First-principles data

ordered ZrPdAgIn<sub>0.5</sub>Al<sub>0.5</sub> in P-4m2, Pb<sub>In</sub> center, substituted fraction x = 1/4 by r²SCAN -> lattice constant a 4.617 Å, lattice constant c 6.738 Å, mean distance from the doped site to its 14 nearest neighbours 3.109 Å, change in volume per atom 0.618 %
CaGeO3 perovskite in Pnma, H substituting for O (5-fold site), 8.33% H by r²SCAN -> lattice constant a 5.318 Å, lattice constant b 7.570 Å, lattice constant c 5.283 Å, mean distance from the doped site to its 2 nearest neighbours 1.900 Å, change in volume per atom 2.675 %
GaYLa<sub>2</sub>N in P4/mmm by r²SCAN -> lattice constant a 5.067 Å, lattice constant c 4.782 Å
IrZr<sub>6</sub>Te<sub>2</sub> in P-62m by r²SCAN -> lattice constant a 7.821 Å, lattice constant c 3.705 Å, density 8.416 g/cm³, mean distance to the nearest neighbour 2.860 Å, mean distance from Te to its 9 nearest neighbours 3.006 Å